Computed values

PET-OMat-S (machine-learned potential) predicts that Co<sub>2</sub>TaAl<sub>3</sub> in Cmmm has a compression modulus of 146 GPa.

r²SCAN predicts that Rb<sub>2</sub>HgSe<sub>2</sub> in I4/mmm has a V/N of 42.4 A^3/atom.